Calculated properties

According to r2SCAN with spin-orbit coupling, self-consistent, FeNi2 (space group Cmcm) has a self-consistent r2SCAN magnetocrystalline anisotropy constant K of 0.24 MJ/m³ and a MCA energy per magnetic atom calculated self-consistently with r²SCAN of 0.016 meV.